Calculated properties

CrCs2ClBr5 (space group I4mm), +1.2% isotropic strain within the (001) plane by AM05 → density of electronic states g(E) within roughly 0.2 eV on either side of the Fermi level 1.050 states/eV per atom, spin polarisation in the vicinity of the Fermi level 73.53 %, largest on-site spin moment 2.417 μB
β-molybdenum digermanide, -2.4% isotropic strain within the (100) plane by WC → calculated band-gap energy 0.00 eV [expt.: unstrained MoGe2 (phase not stated): band gap 0 eV (metallic, no gap)]
SnPb5S3Te3 (space group P3m1), ε_[0001] = -1.2%, uniaxial by r²SCAN (remark: doubtful) → hole effective mass (harmonic mean over directions) 0.172 m0
BaCuNiF6 (space group C2) by HSE06 → largest on-site spin moment 1.790 μB, median ħω of optical transitions 17.32 eV